We ran r²SCAN on Pb$_{5}$CdSeTe$_{5}$ (P3m1) ((0001) in-plane biaxial strain of -1.6%) and found that its volume per atom is 32.2 Å3/atom.